## tetragonal BaTiO3 (space group P4mm), H on O's site, on the 1b site with 2 Ti neighbours at a mean 2.05 Å
HSE06 hybrid DFT results
remark: the perfect host is probably unstable at 0 K
nearest-neighbour H–Ti distance, charge state +1: 2.02 angstrom
off-center distance of the H dopant, charge state +1: 0.07 angstrom
nearest-neighbour H–Ti distance, charge state 0: 2.01 angstrom
off-center distance of the H dopant, charge state 0: 0.01 angstrom